DFT results

NH-terminated TiN(111) (a full NH monolayer on the sites of the next N layer), reaction N-H* + Ru(dmbd)(CO)3 → N-Ru(CO)3(dmbd·H)* (Ru(dmbd)(CO)3 = tricarbonyl(2,3-dimethylbutadiene)ruthenium), surface cell area 0.93 nm², p = 10 Pa; transition-state theory on optB88-vdW//r²SCAN+rVV10 (remark: r2SCAN+rVV10 missed its lab check on sticking probabilities; a structure isn't fully relaxed; crowded by its periodic images; the path was followed in a higher electronic state; the product can fall back, so it assumes a further step that takes 1 s; with estimated vibrations); log10(net TOF / s⁻¹) at 150 °C, without competing reactions -18.6; log10(net TOF / s⁻¹) at 250 °C, without competing reactions -17.5; log10(net TOF / s⁻¹) at 350 °C, without competing reactions -16.7; log10(net TOF / s⁻¹) at 450 °C, without competing reactions -16.2